Formula	Space group	Case	Functional	Remark	Result
TaIr2Ga	P4/mmm, No. 123	neutral interstitial H, 32-atom supercell, elemental reference states	SevenNet-l3i5 (machine-learned potential)	-	E_f 1.21 eV
Sc4GeO8	C2/m	neutral O vacancy (next to 2 Ge and 1 Sc), 26-atom cell	hybrid DFT (HSE06)	-	calculated largest eigenvalue gap in the neighborhood of the Fermi level 3.554 eV; calculated highest occupied to lowest unoccupied eigenvalue gap 3.554 eV
MgMn5O8	I-4m2	Mo substituting for Mn (site 1 of 2), 1 in 10	SCAN+rVV10	not the ground state	substitution energy E_sub 2.52 eV
Ti3RuZn2	-	(101) film, about 9 Å thick ({310} on the underlying cubic axes)	BEEF-vdW	-	vacuum work function 3.97 eV
Li2MgTiO4	I-4m2	(100) surface, 10.1 Å film	DFT (PBEsol)	-	ionization potential 5.67 eV
VSe2H	R3m, No. 160	isolated sheet, thickness of 5 layers	DFT (r2SCAN)	-	calculated minimum direct energy gap 1.833 eV
La3ScNi8	Cm	neutral Ni vacancy (site 1 of 4), 36-atom cell	DFT (PBEsol)	-	electronic DOS in a window of about ±0.4 eV centered on the Fermi energy 0.697 states/eV per atom
LiCdInSe3	P1, No. 1	-	DFT (PBEsol)	-	G_Hill 13.54 GPa; aggregate Young's modulus Y (VRH) 36.23 GPa; ν_VRH 0.337; polycrystalline P-wave velocity 3.349 km s⁻¹; transverse elastic wave velocity in the polycrystal 1.659 km s⁻¹; elastic-constant Debye temperature T_D 185.9 K